DFT results

Calculations on Co2Mn3O8 (cobalt manganese oxide) (Pmn21, orthorhombic) (gap: HSE06, wavelength: 589, thickness: 500) with r²SCAN+U with independent particles and HSE06's gap, where absorption reaches 1 per μm (remark: by direct transitions alone, 0.08 eV above the indirect gap) yield a threshold energy hν for an absorption coefficient of 1 per micron of 2.44 eV.

With r²SCAN+U with independent particles and r²SCAN+U's gap, where absorption reaches 1 per μm, we obtain for LaCrO4Cl (P21/c, monoclinic) a threshold energy hν for an absorption coefficient of 1 per micron of 2.80 eV.

Calculations on Sr2GaTaO6 (strontium gallium tantalum oxide) (I4/m, tetragonal) with r²SCAN with independent particles and HSE06's gap, where absorption reaches 1 per μm yield a threshold energy hν for an absorption coefficient of 1 per micron of 5.89 eV.

Calculations on half-Heusler NbRuSb with r²SCAN with independent particles and HSE06's gap, where absorption reaches 1 per μm (remark: by direct transitions alone, 1.32 eV above the indirect gap) yield a threshold energy hν for an absorption coefficient of 1 per micron of 2.32 eV.

With r²SCAN with independent particles and HSE06's gap, where absorption reaches 1 per μm, we obtain for Bi2SeS2 (R-3m, rhombohedral) (remark: by direct transitions alone, 0.53 eV above the indirect gap) a threshold energy hν for an absorption coefficient of 1 per micron of 2.15 eV.

With r²SCAN with independent particles and HSE06's gap, where absorption reaches 1 per μm, we obtain for BaGa2GeS6 (P1, triclinic) a threshold energy hν for an absorption coefficient of 1 per micron of 3.69 eV.

With r²SCAN with independent particles and HSE06's gap, where absorption reaches 1 per μm, we obtain for RbLaW2O8 (rubidium lanthanum tungsten oxide) (C2/m, monoclinic) a threshold energy hν for an absorption coefficient of 1 per micron of 5.34 eV.

With r²SCAN with independent particles and HSE06's gap, where absorption reaches 1 per μm, we obtain for BaBiO(BO3) (Pnma, orthorhombic) (remark: by direct transitions alone, 0.29 eV above the indirect gap) a threshold energy hν for an absorption coefficient of 1 per micron of 5.32 eV.

Calculations on rutile (TiO2) with r²SCAN with independent particles and HSE06's gap, where absorption reaches 1 per μm (remark: 0.49 eV above the gap) yield a threshold energy hν for an absorption coefficient of 1 per micron of 3.93 eV.

Calculations on elpasolite Rb2KGaF6 with r²SCAN with independent particles and HSE06's gap, where absorption reaches 1 per μm (remark: 0.39 eV above the gap) yield a threshold energy hν for an absorption coefficient of 1 per micron of 8.85 eV.

Calculations on CaTi2SnO6 (calcium titanium tin oxide) (Pmn21, orthorhombic) (gap: G0W0, wavelength: 633, thickness: 500) with r²SCAN with independent particles and G0W0's gap, where absorption reaches 1 per μm (remark: 0.54 eV above the gap) yield a threshold energy hν for an absorption coefficient of 1 per micron of 3.21 eV.

With r²SCAN+rVV10 with independent particles and HSE06's gap, where absorption reaches 1 per μm, we obtain for KCuS (Pnma) (gap: HSE06, wavelength: 589, thickness: 500) (remark: by direct transitions alone, 0.04 eV above the indirect gap) a threshold energy hν for an absorption coefficient of 1 per micron of 2.98 eV.